formula; symmetry; case; theory; remark; energy of substitution [eV]
W4AlSe8; F-43m; substitutional chlorine impurity at the selenium site (4-fold site), 1 out of 16; r²SCAN; doubtful: the cell's symmetry or starting geometry may have kept it from a lower structure; -0.07
Zr2AgSe4; I41/amd; W substituting for Zr, 1 in 8; PET-OMat-S (machine-learned potential); -; 3.53
K2HgSnSe4; I-42m; substitutional indium impurity at the mercury site, 1 out of 4; PBEsol; -; -0.20
Sr2GeS4; P21/m; substitutional lead impurity at the strontium site (site 2 of 2), 1 out of 8; r²SCAN; -; 3.76
Y2IrRh; Fm-3m; substitutional gold impurity at the iridium site, 1 out of 8; PBEsol; -; -0.11
ZnIrF6; R-3; Sb substituting for Ir, 1 in 4; r2SCAN+rVV10; doubtful: it includes the strain energy of another functional's geometry; -4.12
Ta2NbWSe8; Pmm2; substitutional nitrogen impurity at the selenium site (next to 1 Ta and 2 W), 1 out of 16; rev-vdW-DF2; doubtful: it includes the strain energy of another functional's geometry; 0.63
Mg3Si2; P4/mbm; substitutional arsenic impurity at the silicon site, 1 out of 16; optPBE-vdW; doubtful: it includes the strain energy of another functional's geometry; -0.57
ordered AlP0.5As0.5; P1; substitutional silicon impurity at the arsenic site (site 4 of 4), 1 out of 8; MS-B86bl; doubtful: it includes the strain energy of another functional's geometry; 2.20
In3Se4; R-3m; substitutional beryllium impurity at the indium site (3-fold site), 1 out of 12; PET-OMat-S (machine-learned potential); doubtful: it includes the strain energy of another functional's geometry; 0.01
orthorhombic BeSiN2; Pna21; Rh substituting for Si, 1 in 8; PBEsol; -; 7.36
TaPd9Ga2; P4/mmm; Hg substituting for Ga, 1 in 8; r2SCAN+rVV10; doubtful: it includes the strain energy of another functional's geometry; 1.23
alpha-MoB2; -; substitutional zirconium impurity at the molybdenum site, 1 out of 18; PBEsol; -; -2.07
U3Pt3Sn4; I-43d; substitutional cadmium impurity at the tin site, 1 out of 16; LDA; "not the ground state; doubtful: it includes the strain energy of another functional's geometry"; 1.21
InGa5P6; Pmm2; substitutional silicon impurity at the gallium site (site 3 of 3), 1 out of 10; PBEsol; doubtful; 1.20
AlB2-type YB2; P6/mmm; substitutional rhenium impurity at the yttrium site, 1 out of 18; MS1; doubtful: it includes the strain energy of another functional's geometry; 1.12
palmierite-type Ba3Nb2O8; -; substitutional tin impurity at the niobium site, 1 out of 4; LAK; doubtful: it includes the strain energy of another functional's geometry; 6.90
B20 PtAl; P213; substitutional iridium impurity at the aluminum site, 1 out of 32; MS-PBEl; doubtful: it includes the strain energy of another functional's geometry; 3.50
Ni3V2O8; Cmce; substitutional antimony impurity at the nickel site (site 1 of 2), 1 out of 6; PBEsol; -; 0.89
V2GaC; P63/mmc; substitutional silver impurity at the gallium site, 1 out of 8; MACE-MPA-0 (machine-learned potential); -; 1.39
Nb3Al2C; P4132; substitutional gallium impurity at the aluminum site, 1 out of 8; r2SCAN+D3(BJ)-ATM+SOC; -; 0.01
CaYNi2As2; P63/mmc; substitutional manganese impurity at the nickel site, 1 out of 12; HSE06; -; 0.80
HfIr2Zn; Fm-3m; Ga substituting for Zn, 1 in 8; HSE06; doubtful; -0.12
La2Pd4Sn3Ge; C222; substitutional magnesium impurity at the tin site (4-fold site), 1 out of 9; SevenNet-l3i5 (machine-learned potential); -; 0.09
Rh3Sn; Pm-3m; substitutional zinc impurity at the tin site, 1 out of 8; PET-OMat-S (machine-learned potential); -; 0.78
Ti5Pt3Ni2Ge5; C2; P substituting for Ge (site 1 of 3), 1 in 10; SOGGA; doubtful: it includes the strain energy of another functional's geometry; 0.12
InSb; P3m1; substitutional scandium impurity at the indium site, 1 out of 18; PBEsol; -; -0.52
chalcopyrite AgGaSe2; -; substitutional gold impurity at the gallium site, 1 out of 8; PBEsol+D3(BJ); doubtful: it includes the strain energy of another functional's geometry; 3.03
SiSn; C2; Bi substituting for Sn (site 3 of 5), 1 in 15; PBEsol; doubtful; 0.77
Ta5VSn2; P-4m2; substitutional manganese impurity at the vanadium site, 1 out of 4; PBEsol; -; 0.18
Ti3MoGa2; P4/mmm; substitutional aluminum impurity at the gallium site, 1 out of 8; HSE06; -; 0.16
Sr2SnO4; P42/ncm; Na substituting for Sn, 1 in 4; MS0; doubtful: it includes the strain energy of another functional's geometry; 6.03